First-principles data

With DFT (r2SCAN), we obtain for O substituting for N (site 1 of 6) in InGaAl4N6 in Cm (1 in 24) an energy of substitution of -0.49 eV.
With DFT (r2SCAN), we obtain for the F_{O} defect (5-fold site) in O3RuSr in No. 74 (sublattice concentration 1/18) an energy of substitution of -0.74 eV.
With DFT (PBEsol), we obtain for Cl substituting for O in Ba2ZrTiO6 in Fm-3m (1 in 24) an energy of substitution of 3.80 eV.
Calculations on the Ba_{Y} defect in NPY2 in No. 166 (sublattice concentration 1/14) with DFT (PBEsol) yield an energy of substitution of 3.42 eV.
With MACE-MPA-0 (machine-learned potential), we obtain for the C_{P} defect in Al4NP3 in No. 215 (sublattice concentration 1/12) an energy of substitution of 1.42 eV.
Calculations on the Bi_{Se} defect (site 4 of 6) in ordered Mo0.5W0.5Se1.5Te0.5 in No. 156 (sublattice concentration 1/18) with PET-MAD-S 1.6 (machine-learned potential) (remark: doubtful: it includes the strain energy of another functional's geometry) yield an energy of substitution of 1.97 eV.
With DFT (PBEsol), we obtain for the In_{Al} defect in AlAsGaN in No. 160 (sublattice concentration 1/7) an energy of substitution of 0.69 eV.
Calculations on Cd substituting for Ga in GaNO4 in I-4 (1 in 4) with PBE+D3(BJ) (remark: doubtful: it includes the strain energy of another functional's geometry) yield an energy of substitution of 2.80 eV.
Calculations on the N_{C} defect in CTi2 in No. 141 (sublattice concentration 1/8) with DFT (PBE) (remark: doubtful: it includes the strain energy of another functional's geometry) yield an energy of substitution of -1.83 eV.
With MACE-MPA-0 (machine-learned potential), we obtain for the P_{O} defect (3-fold site) in GaInO3 in No. 194 (sublattice concentration 1/18) an energy of substitution of 5.02 eV.
Calculations on the Ti_{Ga} defect in As2GaK2Na in No. 15 (sublattice concentration 1/4) with DFT (r2SCAN) yield an energy of substitution of -0.50 eV.
Calculations on the Se_{Te} defect (next to 3 Mo) in ordered W0.5Mo0.5Te2 in No. 187 (sublattice concentration 1/16) with rev-vdW-DF2 yield an energy of substitution of -0.55 eV.
Calculations on the Bi_{Te} defect in PbTe in No. 225 (sublattice concentration 1/16) with DFT (PBEsol) (remark: doubtful: it includes the strain energy of another functional's geometry) yield an energy of substitution of 1.38 eV.
Calculations on the F_{O} defect in O4Pd3Sr in No. 223 (sublattice concentration 1/16) with DFT (PBEsol) yield an energy of substitution of -0.09 eV.
Calculations on the Si_{B} defect in BN2Na3 in No. 14 (sublattice concentration 1/4) with MACE-MPA-0 (machine-learned potential) yield an energy of substitution of 2.03 eV.
Calculations on B replacing Zn (site 3 of 3) in ordered Mg0.5Zn0.5O in Amm2 (1 out of 6) with PET-OMat-S (machine-learned potential) yield an energy of substitution of 1.19 eV.